Computed values

RuZn7 (Fm-3m), ε_[001] = +1%, uniaxial by PBEsol → density of electronic states g(E) within roughly 0.2 eV on either side of the Fermi level 0.480 states/eV per atom, σ_uniaxial (tensile > 0) 1.185 GPa
Hf3SSe3Te2 (P3m1) by HSE06+D3(BJ) → density of electronic states g(E) within roughly 0.2 eV on either side of the Fermi level 0.076 states/eV per atom
Sr2Cu2Al (R-3m), (0001)-plane biaxial strain: -2.4% by HSEsol → density of electronic states g(E) within roughly 0.2 eV on either side of the Fermi level 0.502 states/eV per atom
Hf3TiNi6 (Amm2) by r2SCAN → density of electronic states g(E) within roughly 0.2 eV on either side of the Fermi level 0.563 states/eV per atom
NbCoCu4 (F-43m), (001)-plane biaxial strain: +3% by r2SCAN+rVV10 (remark: doubtful: the average over energy may be far from the value at the Fermi level itself, and can even change the other way) → density of electronic states g(E) within roughly 0.2 eV on either side of the Fermi level 0.376 states/eV per atom
Nb4W5 (I4/mmm), ε_[110] = +2.4%, uniaxial by HSE06 → density of electronic states g(E) within roughly 0.2 eV on either side of the Fermi level 0.496 states/eV per atom, strain energy 4.881 meV per atom, σ_uniaxial (tensile > 0) 4.483 GPa
YAu2Al (Fm-3m) by LDA (VWN)+SOC → density of electronic states g(E) within roughly 0.2 eV on either side of the Fermi level 0.422 states/eV per atom
ZrTaSe2Te2 (P-3m1), at 0.5 GPa by LDA → density of electronic states g(E) within roughly 0.2 eV on either side of the Fermi level 0.486 states/eV per atom
CoNi3 (I4/mmm) by r2SCAN+rVV10 → density of electronic states g(E) within roughly 0.2 eV on either side of the Fermi level 0.968 states/eV per atom, spin polarization around the Fermi energy -71.54 %, maximum local spin moment 1.976 μB; vs experimental value: CoNi3 (Fm-3m): ordered moment = 1.9 μB (for Co, neutron diffraction)
TiNbAu8 (P4/m) by PBEsol → density of electronic states g(E) within roughly 0.2 eV on either side of the Fermi level 0.844 states/eV per atom, spin polarization around the Fermi energy 19.66 %, maximum local spin moment 0.287 μB
NiAg6Al (P4/mmm) by mBEEF → density of electronic states g(E) within roughly 0.2 eV on either side of the Fermi level 0.418 states/eV per atom
beta1-Cu3Al, ε_[111] = +1%, uniaxial by r2SCAN → density of electronic states g(E) within roughly 0.2 eV on either side of the Fermi level 0.255 states/eV per atom, average vF 12.26 10⁵ m/s, strain energy 0.939 meV per atom, σ_uniaxial (tensile > 0) 2.713 GPa